Calculations on a pair made of a nitrogen interstitial and a nitrogen interstitial (N_i–N_i) in m-HfO2 (charge -1, spin 1/2, about Ci symmetry, nucleus: Hf with 7 O at 2.09 to 2.35 Å and 2 N at 2.12 to 2.82 Å, 2.12 Å from the atom with the most spin, mean of 2 alike) with PBEsol on HSE06 geometries yield an integrated spin magnetization in the atom's Voronoi volume of 0.074 electrons.
With DD-PBE0 on HSE06 geometries, we obtain for the boron–vacancy pair (BSi–VSi) in Si (charge 0, spin 1/2, about Cs symmetry, nucleus: Si with 4 Si at 2.36 Å, 3.81 Å from the atom with the most spin) an integrated spin magnetization in the atom's Voronoi volume of 0.035 electrons.
Calculations on Si on C's site next to interstitial H in 4H-SiC in P63mc (4H polytype, charge 0, spin 1/2, on the hexagonal site of C, about Cs symmetry, nucleus: Si with 4 C at 1.87 to 1.89 Å, 6.48 Å from the atom with the most spin) with DFT-HSE06 (remark: this charge is never the stable one) yield an integrated spin magnetization in the atom's Voronoi volume of 0.012 electrons, an integrated s spin density inside the atomic PAW sphere of 0.002 electrons, a p contribution to the site's PAW-sphere spin magnetisation of 0.004 electrons and an integrated d spin density inside the atomic PAW sphere of 0.002 electrons.